DFT results

compound	system	theory	remark	result
clean surface of amorphous InGaZnO4	etch step HF(g) → F (on 1 Zn) + H (on 1 O) (HF splitting its H-F bond, starting over Zn and O), surface unit cell of 1.16 nm²	r2SCAN+rVV10	not checked against measurements; one patch of a glass that a learned potential made	E_ads before reaction (negative = bound) -0.60 eV; reaction energy with the separated reactants as the zero of energy -1.73 eV; E_product − E_reactants for the same dissociation (reactants separated, product the lowest in energy found and possibly bonded otherwise than written) -1.81 eV
the reaction Ti(N(CH3)2)2(C2H5)Cl* + H* → Ti(N(CH3)2)2Cl* + C2H6* on Al-terminated γ-TiAl(110)	-	harmonic transition-state theory on optB88-vdW//rev-vdW-DF2	the same calculation in rev-vdW-DF2 missed its lab check on barriers	log10 of the forward rate coefficient in s⁻¹ per surface site at 200 °C, for unit coverages of the reactants 2.0; log10 of the forward rate coefficient in s⁻¹ per surface site at 300 °C, for unit coverages of the reactants 4.1; log10 of the forward rate coefficient in s⁻¹ per surface site at 400 °C, for unit coverages of the reactants 5.6; log10 of the reverse rate constant in s⁻¹ at 300 °C, per site at unit coverages -1.6
N_O-H complex near the a-HfO2/a-InGaZn4O7 interface	depth in a-InGaZn4O7 = 6.7 Å, relative to interface 1	TASK	one site in one model; a metastable level in HSE06; the glass itself may hold the carrier; the passivant doesn't stay bonded at the defect; includes a wider rearrangement of the stack; its depth differs with its charge; the same calculation in HSE06 missed its lab check	+3/+2 CTL referenced to the VBM of amorphous InGaZn4O7 0.62 eV; +2/+1 CTL referenced to the VBM of amorphous InGaZn4O7 0.84 eV
clean (110) face of InAs	reaction Be (adatom) + In (top layer) → Be (top layer) + In (adatom) (an adatom's exchange into the top layer), surface cell area 1.57 nm²	r2SCAN+rVV10	not checked against measurements	activation energy barrier (Ea) 0.30 eV; barrier for the reverse reaction 1.71 eV